r2SCAN-D4//ωB97X-D3(BJ) predicts that ion-pair production in the gas phase (e + PtOF2 → PtOF⁺ + F⁻ + e) (remark: not checked against measurements) has a thermochemical threshold at 0 K of 10.46 eV.
r2SCAN+rVV10 gives a vacuum-separated Hf0.5Zr0.5O2 (111) slab containing 4 cation planes and constructed from the non-centrosymmetric orthorhombic structure (space group Pca2_1) (adsorbate-free, polar along c, Hf and Zr ordered in alternate layers) (remark: not checked against measurements) a polar displacement at the film centre normalised to bulk, projected on the bulk polarisation direction of 74 %, a mid-film cation–anion polar displacement (in-plane magnitude) of 0.217 Å and a polar shift of the cation sublattice against the anion sublattice at the slab center, toward the positive face of 0.060 Å.